Calculated properties

formula, system, theory, remark, result
(-201) slab in vacuum with 6 cation layers cleaved from bulk θ-Al2O3 (space group C2/m), "indexed with a = 11.8 Å, b = 2.9 Å, c = 5.6 Å, (2×1) slab, each surface with 2 adsorbed HF per 41 Å²", r2SCAN+rVV10, not checked against measurements; sensitive to the arrangement of H; the k-mesh can miss a band edge, ionisation energy (mean of both faces) 6.52 eV; electron affinity (mean of both faces) 1.30 eV; calculated band gap (counting any surface states) 5.2 eV
amorphous In-Ga-Zn oxide (In:Ga:Zn = 3:2:1), "O atom (bonded to 3 In; 3.18 Å from the defect) at an O vacancy (charge 0; the missing O was bonded to 2 In, 1 Ga and 1 Zn; nearest metals In at 1.7 Å, Ga at 1.8 Å, Zn at 2.2 Å, In at 2.4 Å and In at 3.4 Å)", r²SCAN, such values missed their lab check; a learned potential made the glass, quadrupole coupling C_Q of ¹⁷O 5.86 MHz; field-gradient asymmetry η 0.50
diffusion of Si within the plane of the Σ3 (112)/[1-10] symmetric tilt GB of FCC Ir, -, RPBE, the same calculation in r2SCAN missed its lab check; may depend on the cell's width, migration barrier of the Si interstitial or interstitialcy (along [11-1]) 2.95 eV
"rock salt-type AlN:Be,Si (16.7% Be, 16.7% Si, relative to all cations)", "stress-free, Al32Be8Si8N48 SQS supercell, one configuration", LDA, the same calculation in r2SCAN+rVV10 missed its lab check, energy relative to the wurtzite phase 343.8 meV per formula unit